Computed values

compound & space group & system & functional & remark & result \\
\hline
Be-doped tetragonal (P42/nmc) Hf0.5Zr0.5O2 with Be on 3.12% of cation sites and compensating vacancies on 1.56% of O sites & - & Zr16Hf15BeO63 SQS supercell, one configuration, matched to the polar phase's (001) plane at +2% biaxial strain, own lowest-energy orientation & LDA & not checked against measurements; the tetragonal cell is distorted, and is tetragonal only on average & smallest of the three pseudocubic lattice parameters 4.974 Å; bpc (apc ≤ bpc ≤ cpc) 5.095 Å; pseudocubic long-axis length 5.294 Å \\
amorphous mixed oxide of indium, gallium and zinc in the atomic proportions 2:1:1 & - & Zn atom (bonded to 4 O; 2.45 Å from the defect) at an O vacancy (charge +2; the missing O was bonded to 3 In and 1 Zn; nearest metals In at 2.4 Å, Zn at 2.5 Å, In at 2.6 Å, In at 2.6 Å and In at 3.4 Å) & r2SCAN & such values missed their lab check; a learned potential made the glass & ⁶⁷Zn quadrupole coupling constant (C_Q) 20.7 MHz; quadrupole asymmetry parameter η 0.81 \\
4H-SiC(1-100) with an overlayer of SiO2 & - & mean line of the regular C atoms inside the 4H-SiC in a stack & HSE06 ΔSCF & one small model of the interface & C 1s binding energy relative to the 4H-SiC valence band maximum, calibrated to one measured line 281.51 eV \\
gas-phase reaction Hf(iBu)(OMe)3 → HfH(OMe)3 + Me2C=CH2 & - & - & ωB97M-V//PBE0-D3(BJ) & not checked against measurements & single-step enthalpy barrier at 298 K 132.4 kJ mol⁻¹; ΔG^‡ for one step at 298 K, 1 bar 134 kJ mol⁻¹; ΔG^‡ for one step at 500 K, 1 bar 135 kJ mol⁻¹; ΔG^‡ for one step at 700 K, 1 bar 136 kJ mol⁻¹ \\
indium gallium zinc oxide & P2/m & substitutional N on the O site adjacent to substitutional Li on the Zn site (NO–LiZn), cation-ordered phase, lowest-total-energy configuration at each defect charge & HSE06 & the pair may not be bound; the supercell may bias an open shell's anisotropy; not checked against measurements & Fermi level above EV at which the stable charge state changes between -1 and -2, for a hydrostatic volume change of -1.5% 2.876 eV; Fermi level above EV at which the stable charge state changes between -1 and -2, for a hydrostatic volume change of +1.5% 2.906 eV; (-1/-2) charge transition level above the VBM at -2% biaxial strain in the (001) plane 3.006 eV; (-1/-2) charge transition level above the VBM at +2% biaxial strain in the (001) plane 2.695 eV; thermodynamic transition level ε(-1/-2) relative to the valence band maximum, uniaxial stress along [100] giving -1% strain 2.905 eV; thermodynamic transition level ε(-1/-2) relative to the valence band maximum, uniaxial stress along [100] giving +1% strain 2.880 eV \\
pristine W(110) & - & reaction MoO2Cl2 → MoOCl2* + O* at a full inhibitor layer of acetylacetone (enol) (bound by Hacac → C5H7O2* + ½ H2; 2.7 per nm²), slab cell with a surface area of 1.48 nm² & optB88-vdW//r²SCAN+rVV10 & not checked against measurements; from a constrained structure, not a true saddle; the top may be a constrained point on the way into the layer & energy of the transition state with respect to the separated reactants -0.20 eV; ΔETS, inhibited minus uninhibited surface, each at its best site 4.09 eV \\
hydroxylated (0001) surface of α-Al2O3 with a bridging OH density of 15.3 nm⁻² & - & Si atom (bonded to 2 H and 2 Cl, and to O of the surface) of intact adsorbed SiH2Cl2, adsorption density 0.73 nm⁻² & HSE06 ΔSCF on r²SCAN+rVV10 geometries & not checked against measurements; a bond of the surface opens & binding-energy shift ΔEB of the Si 2p3/2 level from that of Si bound to 2 H and 2 Cl in gaseous SiH2Cl2 -2.47 eV \\
the aqueous cleavage of the Si-N bond of SiF3-NHSiH3 (a cluster model of silicon nitride) by H3PO4 & - & 3 further explicit waters, etchant at 1 mol/L, associative path & ωB97M-V/SMD//B3LYP-D4 & this method missed its lab check & electronic energy of the pre-reaction complex with respect to the separated reactants -34.1 kJ mol⁻¹; Eel(TS1, Si-O formation) − Eel(separated reactants) -37.4 kJ mol⁻¹; electronic energy of the first intermediate (adduct) relative to the separated reactants -60.3 kJ mol⁻¹; electronic energy of the second transition state (hydrogen transfer) with respect to the isolated reactants -39.8 kJ mol⁻¹; electronic energy of the addition intermediate Int2 relative to the separated-reactant asymptote -84.0 kJ mol⁻¹; ΔE‡_elec (separated reactants → TS3, Si–O bond formation) -61.3 kJ mol⁻¹ \\
aniline adsorbed on GaN(0001), with NH2 on three in four of the top Ga atoms and NH3 on the rest & - & molecularly adsorbed at 0.95 per nm² & r²SCAN+rVV10 & not checked against measurements; the slab has an unscreened polarization field & electronic adsorption energy ΔE_ads, exothermic negative -0.67 eV \\
interstitial C at the asymmetric 31° grain boundary (-5 -3 4)/(-3 2 1) in θ-CuAl2 & - & site ranked 13 of 95 from the most stable by a learned potential, 0.91 solute atoms per nm² & PBEsol + Landauer transport & the same calculation in r2SCAN missed its lab check on pure metals' clean boundaries & ΔRA relative to the clean boundary 0.070 fΩ m²; Sharvin-corrected specific resistance 1.00 fΩ m²; average probability that an electron coming from the (-5 -3 4) grain is reflected 50.3 %; average probability that an electron coming from the (-3 2 1) grain is reflected 48.7 %; ballistic Landauer conductance per unit area 0.4943 ×10¹⁵ S/m² \\
Me-amd adsorbed on Ru(10-15) & - & Me-amd: N,N'-dimethylacetamidinate & r²SCAN+rVV10//rev-vdW-DF2 & the same calculation in rev-vdW-DF2 missed its lab check & formation energy (gas-phase references: CH4, NH3, H2) 2.23 eV \\
zinc(II) oxide & - & substitutional Pb on the Zn site (PbZn), charge +2, atom: Pb with 4 O at 2.09 to 2.11 Å, part of the defect & r2SCAN & - & ground-state Bader charge of Pb 1.89 e \\